Compound, Space group, Method, Remark, Result
Mg2GeSiN4, I-4, r2SCAN+D3(BJ)-ATM, doubtful, hole mass (harmonic mean over directions) 1.404 m_e
Na2YSbTe4, #10, PBEsol, -, hole mass (harmonic mean over directions) 0.295 m_e; shear modulus (Hill average) 18.24 GPa; Young's modulus (Hill average) 45.83 GPa; Poisson's ratio (Hill average) 0.257; longitudinal speed of sound in a polycrystal 3.284 km/s
Al4AsSb3, Amm2, MS-PBEl, -, hole mass (harmonic mean over directions) 0.220 m_e
ScAsS3, #161, PBEsol, -, hole mass (harmonic mean over directions) 1.259 m_e; shear modulus (Hill average) 16.77 GPa; Young's modulus (Hill average) 40.93 GPa; elastic constant C11 51.05 GPa; elastic constant C12 20.14 GPa